crystal  system  functional  remark  shortest bond between an Ir atom of the adsorbate and an Ir atom of the surface [Å]  shortest interfacial C–Ir bond, adsorbate C to surface Ir [Å]  length of the longest C-C bond within the adsorbed species [Å]  max. Ir-C bond length (adsorbate) [Å]  max. C-O bond length (adsorbate) [Å]
IrCp(CO)2 adsorbed on Ir(111) precovered with 5.0 O per nm²  cell cross-section 1.61 nm^2  rev-vdW-DF2  an adsorbate's ring lies on the surface, and has nearly left its metal  2.57  2.00  1.52  2.14  1.18